First-principles data

In2Rh (#189), (10-10) slab, 6.4 Å thick; r2SCAN; mean nearest-neighbour distance 2.703 Å; height difference between the highest and lowest nuclei in the film 5.112 Å; shortest interatomic distance d_min 2.684 Å
Zr5AlPb2 (I4/mcm), (101) surface, 4.9 Å film; MACE-MPA-0 (machine-learned potential); E_surf 1.29 J m⁻²
NiLaN (#131), O(N) center, 1 in every 8 substituted; r2SCAN+rVV10; density of states within about 0.4 eV of the Fermi energy 0.474 states/eV per atom
Al3Cu3Pt4 (#156), (11-20) slab, 8.3 Å thick; HSEsol (remark: doubtful: it includes the strain energy of another functional's geometry); E_surf 1.48 J m⁻²
AgBr, (110) slab, with a thickness of about 14 Å; revTPSS; theoretical minimum vertical band gap 0.969 eV
AcFBrI (R3m), sheet, 3 layers; optB86b-vdW; theoretical band-gap energy 3.42 eV
Fr2Ni3S4 (Fmmm), (110) surface, 10.1 Å film; HISS; net magnetization 0.11 μB/atom
GaSc2Te (#63); MS0 (remark: doubtful: it includes the strain energy of another functional's geometry); formation energy -0.96 eV atom⁻¹